First-principles data

With PET-MAD-S 1.6 (machine-learned potential), we obtain for Ca2Br7Cl in P1 a modulus of rigidity (Hill average) of 8.68 GPa, a Young's modulus (Voigt–Reuss–Hill average) of 22.24 GPa, a maximum zone-centre phonon frequency ω_max of the modelled cell of 305.8 cm⁻¹, an E_mix (ref. CaCl₄ and CaBr₄, both P1̄) of 26.13 meV per atom, a νH of 0.281 and a polycrystalline longitudinal sound velocity of 2.808 km/s.
With DFT-PBEsol, we obtain for ZnAgVO₄ in #82 a modulus of rigidity (Hill average) of 14.98 GPa, a Young's modulus (Voigt–Reuss–Hill average) of 40.93 GPa, an elastic stiffness constant C11 of 79.14 GPa, an elastic stiffness constant C12 of 56.10 GPa and an elastic stiffness constant C13 of 38.58 GPa.
With MACE-MPA-0 (machine-learned potential), we obtain for AlIr₂Sn₂ in #164 a modulus of rigidity (Hill average) of 46.99 GPa, a Young's modulus (Voigt–Reuss–Hill average) of 128.1 GPa, an elastic stiffness constant C11 of 204.0 GPa, an elastic stiffness constant C12 of 130.0 GPa, an elastic stiffness constant C13 of 122.5 GPa and an elastic stiffness constant C33 of 253.8 GPa.
Calculations on Al₄SeS₃H₄ in #1 with HSE06+D3(BJ) yield a modulus of rigidity (Hill average) of 12.72 GPa, a Young's modulus (Voigt–Reuss–Hill average) of 31.21 GPa, a maximum zone-centre phonon frequency ω_max of the modelled cell of 4313 cm⁻¹ and a νH of 0.227.
Calculations on MgCd₃Zn₂Se₆ in #156 with PET-MAD-S 1.6 (machine-learned potential) yield a modulus of rigidity (Hill average) of 18.52 GPa, a Young's modulus (Voigt–Reuss–Hill average) of 49.57 GPa, an elastic stiffness constant C11 of 75.23 GPa, an elastic stiffness constant C12 of 38.67 GPa, an elastic stiffness constant C13 of 35.04 GPa and an elastic stiffness constant C33 of 93.08 GPa.
With MACE-MPA-0 (machine-learned potential), we obtain for ordered ScGa₀.₅Al₀.₅ in #225 a modulus of rigidity (Hill average) of 37.32 GPa, a Young's modulus (Voigt–Reuss–Hill average) of 96.73 GPa, an elastic stiffness constant C11 of 101.1 GPa, an elastic stiffness constant C12 of 67.87 GPa, an elastic stiffness constant C44 of 63.61 GPa and a νH of 0.296.
With PET-MAD-S 1.6 (machine-learned potential), we obtain for TiZr₂Ru in #139 a modulus of rigidity (Hill average) of 49.96 GPa, a Young's modulus (Voigt–Reuss–Hill average) of 129.7 GPa, an elastic stiffness constant C11 of 170.8 GPa, an elastic stiffness constant C12 of 109.3 GPa, an elastic stiffness constant C13 of 73.90 GPa and an elastic stiffness constant C33 of 131.9 GPa.
Calculations on NaAgS in #129 with DFT-PBEsol yield a modulus of rigidity (Hill average) of 22.47 GPa, a Young's modulus (Voigt–Reuss–Hill average) of 58.35 GPa, an elastic stiffness constant C11 of 82.85 GPa, an elastic stiffness constant C12 of 24.73 GPa and an elastic stiffness constant C13 of 34.81 GPa.